Compound  Space group  Method  Remark  top zone-centre optical mode [cm-1]
Y2RhAl4Ge2  I4/mmm  SevenNet-0 (machine-learned potential)  without LO-TO splitting  296
triclinic CuTa2O6  P-1  MACE-MPA-0 (machine-learned potential)  not the ground state; without LO-TO splitting  821